Calculated properties

G0W0@ωB97X-D3(BJ)//ωB97X-D3(BJ) run on gaseous SnH(NMe2), name: (dimethylamido)hydridotin (remark: not checked against measurements) finished: E_B of occupied level 8 (numbered from the HOMO, degenerate levels grouped) = 15.5 eV, E_B of occupied level 9 (numbered from the HOMO, degenerate levels grouped) = 16.5 eV, E_B of occupied level 10 (numbered from the HOMO, degenerate levels grouped) = 20.2 eV, E_B of occupied level 11 (numbered from the HOMO, degenerate levels grouped) = 22.9 eV, E_B of occupied level 12 (numbered from the HOMO, degenerate levels grouped) = 27.3 eV
G0W0@ωB97X-D3(BJ)//ωB97X-D3(BJ) run on gaseous GaPhCl2, name: dichloro(phenyl)gallium (remark: not checked against measurements) finished: E_B of occupied level 8 (numbered from the HOMO, degenerate levels grouped) = 13.1 eV, E_B of occupied level 9 (numbered from the HOMO, degenerate levels grouped) = 13.9 eV, E_B of occupied level 10 (numbered from the HOMO, degenerate levels grouped) = 14.9 eV, E_B of occupied level 11 (numbered from the HOMO, degenerate levels grouped) = 15.4 eV, E_B of occupied level 12 (numbered from the HOMO, degenerate levels grouped) = 15.4 eV, E_B of occupied level 13 (numbered from the HOMO, degenerate levels grouped) = 16.0 eV
G0W0@ωB97X-D3(BJ)//ωB97X-D3(BJ) run on gaseous InMe2(NEt2), name: (diethylamido)dimethylindium (remark: not checked against measurements) finished: E_B of occupied level 8 (numbered from the HOMO, degenerate levels grouped) = 13.9 eV, E_B of occupied level 9 (numbered from the HOMO, degenerate levels grouped) = 14.5 eV, E_B of occupied level 10 (numbered from the HOMO, degenerate levels grouped) = 15.5 eV, E_B of occupied level 11 (numbered from the HOMO, degenerate levels grouped) = 16.1 eV, E_B of occupied level 12 (numbered from the HOMO, degenerate levels grouped) = 18.4 eV, E_B of occupied level 13 (numbered from the HOMO, degenerate levels grouped) = 20.4 eV
G0W0@ωB97X-D3(BJ)//ωB97X-D3(BJ) run on gaseous Sn(OH)(dmap), name: (1-dimethylamino-2-propoxo)(hydroxo)tin (remark: not checked against measurements) finished: E_B of occupied level 8 (numbered from the HOMO, degenerate levels grouped) = 13.5 eV, E_B of occupied level 9 (numbered from the HOMO, degenerate levels grouped) = 13.5 eV, E_B of occupied level 10 (numbered from the HOMO, degenerate levels grouped) = 13.8 eV, E_B of occupied level 11 (numbered from the HOMO, degenerate levels grouped) = 14.3 eV, E_B of occupied level 12 (numbered from the HOMO, degenerate levels grouped) = 14.6 eV, E_B of occupied level 13 (numbered from the HOMO, degenerate levels grouped) = 15.4 eV